First-principles data

Ba7MnAl16O32 in P1
functional: r2SCAN
remark: the magnetic order is undecided
largest atomic moment: 4.09 μB
magnetisation: 0.07 T
lead of parallel spins over the best other order: 0.0 meV per magnetic atom

calcite-type aluminum orthoborate
functional: derived from a search for surface states (r2SCAN)
share of the crystal's semilocal gap that the face keeps: 86 %

NaYI₄ in P2/c
functional: r2SCAN
shear modulus: 7 GPa
Young's modulus: 18 GPa

Zr₃NbC₄ in R3̄m, nitrogen in an interstitial position
functional: r2SCAN
change of the cell's net moment with one N atom added: 0.00 μB

LaCu (102) surface in Pnma
functional: r2SCAN+rVV10
remark: perhaps lowered by a distortion
surface energy: 1.1 J/m²

MnIrAl₂ (101) surface in P4/mmm
functional: r2SCAN
work function: 4.1 eV

GeAs₄Te₇ in P3̄m1, antimony replacing tellurium
functional: the study of a defect (r2SCAN+rVV10, against HSE06's band edges)
defect's formation energy in mid-gap, under the growth that favours it: 0.43 eV

Mg₃₁MnO₃₂ in Pm3̄m
functional: r2SCAN0
energy of formation: -3.0 eV per atom